Simulation summary

* IrAsTe [P21/c], neutral iridium vacancy defect, 24 atoms per supercell: GGA-PBEsol theoretical E_LUMO − E_HOMO 0.000 eV